Benchmark for LiSrVF6 (P-31c)

Lattice constant a. Measurements give 5.202 Å (LiCaAlF6 type). Calculations give 5.304 Å with PBE+U.

Lattice constant c. Experiment gives 10.39 Å (LiCaAlF6 type). Calculations give 10.55 Å with PBE+U.